First-principles data

[MEAM (force field)] Fe4Co3 (space group I4/mmm): average volume per atom = 11.7 Å³ per atom
[HSE] Ta₄ReWMnCr (space group Pmm2): calculated bandgap energy = 0.00 eV
[GGA-PBEsol] Ni₃Pd (space group I4/mmm): elastic tensor component C13 = 176.6 GPa, elastic tensor component C33 = 301.1 GPa, elastic tensor component C44 = 127.3 GPa, max. atomic spin moment m_s = 0.745 μB, Poisson's ratio from the Hill-averaged bulk and shear moduli = 0.311, polycrystalline longitudinal sound velocity = 5.823 km s⁻¹
[optB88-vdW] KB₂BiO₆ (space group R3̄): E_form = -2.01 eV atom⁻¹